First-principles data

According to r2SCAN ΔSCF on HSE06 geometries, a Ge atom (bonded to 2 Si at 2.41 to 2.49 Å and 1 Ge at 2.47 Å; 2.0 Å from the defect's centre; 6.2 Å into the Si0.5Ge0.5 from the interface) at a Ge vacancy (charge -1; spin moment 1 μB; 4.9 Å into the Si0.5Ge0.5 from the interface) in a stack of pseudomorphic Si₀.₅Ge₀.₅/Si(001) (remark: atoms' shifts narrowly missed their lab check; one small model of the interface; the mean of any spin-split line) has a ΔE_B(Ge 2p) with respect to the mean E_B inside the Si₀.₅Ge₀.₅ without the defect of -0.84 eV.